[MACE-MPA-0 (machine-learned potential)] CGe3 in P-4m2, no. 115: maximum phonon frequency at Γ (simulation cell) = 478.2 1/cm, enthalpy of mixing ΔH_mix with respect to pure Fd-3m germanium and Fd-3m carbon = 417.9 meV per atom
[GFN1-xTB (tight binding)] C2PbSi12Sn in R3m, no. 160: maximum phonon frequency at Γ (simulation cell) = 495.3 1/cm, mixing energy relative to SnCSi6 and PbCSi6 in the R3m structure = -0.475 meV per atom
[SevenNet-0+D3(BJ) (machine-learned potential)] ordered Ta0.25Nb0.75AsO5 in Pm, no. 6: maximum phonon frequency at Γ (simulation cell) = 1041 1/cm, mixing energy relative to TaAsO5 and NbAsO5 in the Pnma structure = 0.053 meV per atom
[GGA-PBEsol] Ga2GeO7Si in Cm, no. 8: maximum phonon frequency at Γ (simulation cell) = 1102 1/cm
[SevenNet-0 (machine-learned potential)] AlGa2In3Se6, isolated sheet: maximum phonon frequency at Γ (simulation cell) = 317.2 1/cm
[GGA-PBE] S5SeW3, isolated sheet: maximum phonon frequency at Γ (simulation cell) = 420.0 1/cm
[GGA-PBE] GeO8TiZr2 in Pmmm, no. 47: maximum phonon frequency at Γ (simulation cell) = 773.1 1/cm
[GGA-PBEsol] ordered In0.25Al0.75As in I-42m, no. 121: maximum phonon frequency at Γ (simulation cell) = 366.0 1/cm
[DFT-LDA] ScAlN2 in Pmmn: maximum phonon frequency at Γ (simulation cell) = 697.8 1/cm
[GGA-PBE] ordered PbSe0.75S0.25 in Pm-3m, no. 221: maximum phonon frequency at Γ (simulation cell) = 98.91 1/cm, mixing energy relative to PbS and PbSe in the Fm-3m structure = 10.19 meV per atom
[GGA-PBEsol] theta-alumina: maximum phonon frequency at Γ (simulation cell) = 816.0 1/cm
[PET-OMAD-S (machine-learned potential)] AgBiBr2Cs2I4 in I4/mmm, no. 139: maximum phonon frequency at Γ (simulation cell) = 149.8 1/cm
[SevenNet-l3i5 (machine-learned potential)] ordered Mg0.25Zn0.75O in Pm-3m, no. 221: maximum phonon frequency at Γ (simulation cell) = 438.7 1/cm, mixing energy relative to MgO and ZnO in the Fm-3m structure = -1.254 meV per atom
[MACE-MPA-0 (machine-learned potential)] ordered K0.5Na0.5Ta0.5Nb0.5O3 in F-43m, no. 216: maximum phonon frequency at Γ (simulation cell) = 895.1 1/cm
[SevenNet-0+D3(BJ) (machine-learned potential)] O12Sn3Sr4Zr in P4/m, no. 83: maximum phonon frequency at Γ (simulation cell) = 768.5 1/cm
[GGA-PBEsol] ordered Mg0.5Zn0.5Se in P4/mmm, no. 123: maximum phonon frequency at Γ (simulation cell) = 244.5 1/cm, mixing energy relative to MgSe and ZnSe in the Fm-3m structure = 16.03 meV per atom
[r²SCAN] Cd4STeSe2 in Pm: maximum phonon frequency at Γ (simulation cell) = 260.2 1/cm, mixing energy relative to Cd4SSe3 and Cd4STe3 in the Pmm2 structure = 7.278 meV per atom
[MACE-MPA-0 (machine-learned potential)] ordered TlInI0.25Cl0.75Br in I4mm, no. 107: maximum phonon frequency at Γ (simulation cell) = 115.5 1/cm
[MACE-MPA-0+D3(BJ) (machine-learned potential)] ordered Al0.5Ga0.5As in Cm, no. 8: maximum phonon frequency at Γ (simulation cell) = 345.8 1/cm
[GFN1-xTB (tight binding)] ordered Sn0.75Si0.25 in P-4m2, no. 115: maximum phonon frequency at Γ (simulation cell) = 340.7 1/cm, enthalpy of mixing ΔH_mix with respect to pure Fd-3m silicon and Fd-3m tin = 84.42 meV per atom
[DFT-LDA] ordered ZnSe0.5S0.5 in P-4m2, no. 115: maximum phonon frequency at Γ (simulation cell) = 312.5 1/cm, mixing energy relative to ZnS and ZnSe in the F-43m structure = 10.25 meV per atom
[GGA-PBEsol] Li2TiSiO5 (lithium titanium silicate) in P4/nmm, no. 129: maximum phonon frequency at Γ (simulation cell) = 987.0 1/cm
[PET-MAD-S 1.6 (machine-learned potential)] Cs2PtCl3F3 in Fmm2: maximum phonon frequency at Γ (simulation cell) = 543.2 1/cm
[PET-OMAD-S (machine-learned potential)] K2Au8SnGe3 in Fmm2: maximum phonon frequency at Γ (simulation cell) = 181.3 1/cm